Within DFT-HSE06, a pair made of a C-for-N substitution and a vacant B site in boron nitride in F-43m (charge 0, spin 1, about C3v symmetry, nucleus: B with 4 N at 1.56 Å, 2.89 Å from the atom with the most spin, mean of 3 alike) (remark: in a test radical the isotropic part was over 25% off the all-electron value) is found to have an isotropic component of the boron-11 hyperfine interaction of -1.07 MHz and a ¹¹B anisotropic hyperfine constant b (A∥ = a + 2b) of 0.40 MHz.
Within PBEsol on HSE06 geometries, a pair made of a B-for-Al substitution and a Hf-for-Al substitution in 2H-aluminium nitride (charge 0, spin 1/2, about C1 symmetry, nucleus: B with 4 N at 1.58 to 1.71 Å, part of the defect, 3.16 Å from the atom with the most spin) is found to have an isotropic component of the boron-11 hyperfine interaction of 57.7 MHz, a ¹¹B anisotropic hyperfine constant b (A∥ = a + 2b) of 2.44 MHz, an e²qQ/h for ¹¹B of -0.52 MHz and a net unpaired spin inside the atomic Voronoi polyhedron of 0.029 electrons.
Within r2SCAN on HSE06 geometries, a pair made of a B-for-Mg substitution and a Ti-for-Mg substitution in magnesia in Fm-3m (charge +1, spin 1, about C1 symmetry, nucleus: B with 3 O at 1.39 to 1.40 Å and 3 Mg at 2.40 to 2.46 Å, part of the defect, 3.13 Å from the atom with the most spin) (remark: in a test radical the isotropic part was over 25% off the all-electron value) is found to have an isotropic component of the boron-11 hyperfine interaction of 10.7 MHz and a ¹¹B anisotropic hyperfine constant b (A∥ = a + 2b) of 0.84 MHz.
Within PBEsol on HSE06 geometries, a pair made of a B-for-In substitution and interstitial H in zinc-blende indium(III) phosphide in F-43m (charge 0, spin 1/2, about C3v symmetry, nucleus: B with 1 H at 1.27 Å and 3 P at 2.04 Å, part of the defect, 3.21 Å from the atom with the most spin) (remark: this charge is never the stable one) is found to have an isotropic component of the boron-11 hyperfine interaction of 88.2 MHz, a ¹¹B anisotropic hyperfine constant b (A∥ = a + 2b) of 12.9 MHz, an e²qQ/h for ¹¹B of -0.85 MHz and a net unpaired spin inside the atomic Voronoi polyhedron of 0.125 electrons.